PBEsol gives Nb substituting for Ti in TiTaGe (P31m) (1 in 9) a density of states within about 0.4 eV of the Fermi level of 0.804 states/eV per atom.
optB86b-vdW predicts that a P substitutional on O (next to 2 Ta) in Ba2TaRuO6 (P4/mmm) (1 out of 24) has a density of states within about 0.4 eV of the Fermi level of 0.343 states/eV per atom, a spin polarisation near the Fermi level of -21.48 %, a net spin moment of the cell of 3.907 μB and a largest spin moment on one atom of 0.702 μB.